* pristine Cu(111), surface Cu atom (bonded to 9 Cu, and to Cl of the adsorbate; 0.1 Å above the adsorbate-free surface's top heavy atom) beside intact adsorbed HfCp2Cl2, surface concentration Γ = 1.14 nm⁻²: RPBE ΔSCF on r²SCAN+rVV10 geometries (remark: its lab check passed, but had no case like this) Fermi-referenced Cu 2p3/2 XPS binding energy calibrated to a single measured peak 932.55 eV, E_B(Cu 2p3/2) − E_B(substrate Cu 2p3/2) -0.26 eV